First-principles data

SevenNet-l3i5 (machine-learned potential) run on SnTaNbO6 in Cm, +1% biaxial strain in the (001) plane (remark: without LO-TO splitting) finished: highest phonon wavenumber at q = 0 (without LO–TO splitting) = 793 1/cm
r2SCAN run on BaGa in R-3m, +3% strain along [11-20], no Poisson relaxation finished: wavenumber of the lowest-lying optical phonon at the Brillouin zone centre (negative if imaginary) = 17.05 1/cm
HISS run on Ta2MoN3 in R32, -1% uniaxial strain parallel to [0001] finished: theoretical VBM–CBM gap = 0.00 eV
GW (G0W0@PBEsol) run on In2Al2AsSb3 in Pmm2 finished: theoretical VBM–CBM gap = 0.82 eV
OFR2 run on InGaAl2P4 in P-42m finished: formation energy = -0.51 eV per atom
PBEsol run on Al3Ga2PAs4 in Imm2, at 1 gigapascals finished: V/N = 22.0 Å³ per atom
PBEsol run on V4Mn2Ir5Ru in I4/mmm finished: V/N = 13.5 Å³ per atom
HSE06 run on Cs3RbK2Au3Cl3 in Cm finished: theoretical VBM–CBM gap = 3.28 eV